Simulation summary

| formula | space group | case | theory | γ_surf [J/m²] |
|---|---|---|---|---|
| Na4ZnO3 | Cc | (10-1) surface | r2SCAN | 0.58 |
| CsGa3Sb4(010) slab | C222 | - | r2SCAN+rVV10 | 0.27 |
| Mg3H4O | Cmcm | (001) surface | r2SCAN+rVV10 | 0.67 |
| Ni3Rh8(101) slab | C2/m | - | r2SCAN | 2.57 |